First-principles data

Q: What does DFT-HSE06 give for B$_{i}$ migration in diamond-cubic Si (q=+1)?
A: The three-dimensional diffusion barrier is 0.74 eV.